First-principles data

* ZnPt2In in Pmm2, orthorhombic, +1% isotropic strain within the (010) plane: DFT-r2SCAN (remark: without LO-TO splitting) highest optical phonon frequency at Γ 193 cm^-1
* Fe2MnPd in Cmmm, orthorhombic: MS0 (remark: not the ground state) magnetic moment 2.52 μB/atom
* In2GaAlAs4 in R3m: SevenNet-l3i5 (machine-learned potential) ΔHf -0.31 eV atom⁻¹
* Sn3TaC in Pm-3m, cubic: DFT (LDA) electronic density of states near the Fermi level (within about 0.2 eV) 0.902 states/eV per atom